We ran r²SCAN on Au$_{2}$InSb(11-20) surface (R-3m) (10.4 Å thick layer) and found that its theoretical band gap is 0.00 eV. When a sheet of MgI2 (P3m1) (2 layers) is calculated with HSEsol, the ionization potential is 7.09 eV. We ran GGA-PBEsol on the neutral Mg$_{\mathrm{Nb}}$ defect (6-fold site) in Mg$_{2}$Nb$_{2}$O$_{7}$ (P-1) (44-atom supercell, referenced to the pure elements) and found that its defect formation energy is 8.14 eV. When W substituting for V in CaV2O5 (Pmmn) (1 in 8) is calculated with SOGGA11, the theoretical gap between filled and empty levels is 0.000 eV. We ran rMS-RPBEl on AgAlHg$_{2}$Se$_{4}$(100) surface (I-42m) (12.0 Å thick layer) and found that its ionization potential is 5.94 eV. We ran GGA-PBEsol on InPd$_{2}$SiSr (P4/nmm) and found that its bulk modulus is 93 GPa. When BaGa$_{2}$Ir(10-10) surface (P6$_{3}$/mmc) (11.1 Å thick layer) is calculated with GGA-PBEsol, the density of states within about 0.2 eV of the Fermi level is 0.833 states/eV per atom. When a 2D slab of Bi$_{4}$Sb$_{2}$Se$_{4}$Te$_{5}$ (Cm) (2-layer) is calculated with DFT-LDA (remark: doubtful), the electron affinity is 4.81 eV.